{"compound": "rhombohedral Ti3V3Ir2", "space_group": "R32", "method": "RPA@r²SCAN", "ΔE_f [eV atom⁻¹]": -0.5}